r2SCAN+rVV10 run on hexagonal CuTaSe2 in P6_3mc, No. 186 finished: total magnetic moment per atom = 0.0 μB/atom
r2SCAN+rVV10 run on trigonal B2TeF6 in P3_121, No. 152 finished: total magnetic moment per atom = 0.0 μB/atom
r2SCAN+rVV10 run on orthorhombic CaAgMg2GaTe5 in C222_1, No. 20 finished: compression modulus = 38 GPa
r2SCAN+rVV10 run on NaPt2Al in Cmcm, (170) surface finished: surface energy per unit area = 1.1 J m-2
DFT-r2SCAN run on monoclinic Ni2SiAs in P2_1/m, No. 11 finished: V/N = 13 Å³ per atom
DFT-r2SCAN run on BaHf2S4 in P21/m, (12-2) surface finished: surface energy per unit area = 0.5 J m-2
DFT-r2SCAN run on orthorhombic Ni3V2O8 in Cmce, No. 64, (130) face finished: surface energy per unit area = 1.1 J m-2
DFT-r2SCAN run on orthorhombic ordered Mg0.2Zn0.8O in Pna2_1, No. 33, (120) face finished: surface energy per unit area = 1.2 J m-2